orthorhombic Ba1 Ir1 Zn2 [Cmcm]
functional: r2SCAN
magnetic moment: 0.00 Bohr magnetons per atom

tetragonal Re2 Ti3 Tl1 [P4/mmm]
functional: r2SCAN
magnetic moment: 0.00 Bohr magnetons per atom

monoclinic Mo4 O24 P5 [Cc]
functional: r2SCAN+U
remark: the magnetic order is undecided
magnetic moment: 0.03 Bohr magnetons per atom

NiAs-type CuSn [P63/mmc]
functional: r2SCAN
magnetic moment: 0.00 Bohr magnetons per atom

orthorhombic Ni2N (dinickel nitride) [Pnnm]
functional: r2SCAN
remark: the magnetic order is undecided
magnetic moment: 0.00 Bohr magnetons per atom

monoclinic In2 Se5 [C2]
functional: r2SCAN+rVV10
magnetic moment: 0.00 Bohr magnetons per atom

cubic SrF2 [Fm-3m]
functional: r2SCAN0
magnetic moment: 0.00 Bohr magnetons per atom

orthorhombic Te5 Y2 [Cmcm]
functional: r2SCAN
magnetic moment: 0.00 Bohr magnetons per atom

cubic Au1 In1 Sc1 [F-43m]
functional: r2SCAN
magnetic moment: 0.00 Bohr magnetons per atom

orthorhombic CaMgO2 (calcium magnesium oxide) [Pnma]
functional: r2SCAN
magnetic moment: 0.00 Bohr magnetons per atom

monoclinic Br1 Cl3 Pb2 [C2/m]
functional: r2SCAN+rVV10
magnetic moment: 0.00 Bohr magnetons per atom

orthorhombic Ga1 P1 S1 Zn1 [Pmm2]
functional: HSE06+D3
magnetic moment: 0.00 Bohr magnetons per atom

monoclinic Nb2 O7 Sn2 [C2/m]
functional: HSE06
magnetic moment: 0.00 Bohr magnetons per atom

Sc16Ge15MoO56 [R-3m]
functional: r2SCAN
remark: the magnetic order is undecided
magnetic moment: 0.02 Bohr magnetons per atom

BiNi7S16 [R-3]
functional: r2SCAN
magnetic moment: 0.08 Bohr magnetons per atom

cubic Mg3 Se4 Zn1 [P-43m]
functional: r2SCAN
magnetic moment: 0.00 Bohr magnetons per atom